First-principles data

Within DFT (r2SCAN), the silver zinc gallium sulfide AgZn2GaS4 [#121] (600 K) is found to have a κL along a in a single 100 nm grain of 1.4 W/mK, a single-grain lattice thermal conductivity κl (b axis, 100 nm grain) of 1.4 W/mK and a c-axis lattice thermal conductivity of a single 100 nm grain of 1.3 W/mK.
the magnesium gallium aluminum telluride MgGaAlTe4 [#82] was studied in DFT (r2SCAN), where its powder d_eff equals 43.9 pm/V, its largest nonlinear optical coefficient d with fundamental and second harmonic polarised in the same direction equals 59.9 pm/V and its nonlinear optical Miller delta δM equals 0.195 pm/V.
Within DFT (r2SCAN), the silver gallium aluminum selenide Ag2GaAlSe4 [#82] (remark: signs depend on the cell's orientation) is found to have a frequency-doubling coefficient d14 of 24.9 pm/V and a frequency-doubling coefficient d31 of -8.18 pm/V.
Within r2SCAN + spin-orbit coupling, electrons in the conduction band of magnesium boride MgB7 [#74] is found to have a thermopower at 900 K for a doping level of 1e+18 cm⁻³ of -690 μV/K, a thermopower at 900 K for a doping level of 1e+19 cm⁻³ of -492 μV/K, a thermopower at 900 K for a doping level of 1e+20 cm⁻³ of -294 μV/K and a thermopower at 900 K for a doping level of 1e+21 cm⁻³ of -102 μV/K.
Within DFT (r2SCAN), the zinc beryllium sulfide ZnBeS2 [#160] is found to have a position of the strongest Raman peak of 361 cm^-1, a strongest Raman peak area as % of total spectral area of 49, a Raman efficiency dS/dΩ of the most intense line of 120 ×10⁻⁹ per cm per sr, a Raman scattering efficiency dS/dΩ summed over all modes of 240 ×10⁻⁹ per cm per sr and an average ion-clamped dielectric constant of 5.19.
Within r2SCAN+U, the barium vanadium fluoride BaVF6 [#2] is found to have an energy above the ground-state hull of 0.0 meV atom⁻¹ and a mass density of 4.52 g cm⁻³.
Ca2TaVO6 [P21/c] was studied in hybrid DFT (HSE06), where its high-frequency dielectric constant ε∞ equals 4.44, its refractive index equals 2.11, its Δn equals 0.023, its R (below Eg) equals 0.127 and its electronic polarizability equals 14.9 Å³ per formula unit.
β-NaFeO2-type GaLiSe2 was studied in DFT (r2SCAN), where its vibrational contribution to the free energy at 50 K equals 36 meV atom⁻¹, its vibrational contribution to the free energy at 100 K equals 32 meV atom⁻¹, its vibrational contribution to the free energy at 200 K equals 13 meV atom⁻¹, its vibrational contribution to the free energy at 298 K equals -16 meV atom⁻¹, its vibrational contribution to the free energy at 600 K equals -146 meV atom⁻¹ and its vibrational contribution to the free energy at 1000 K equals -377 meV atom⁻¹.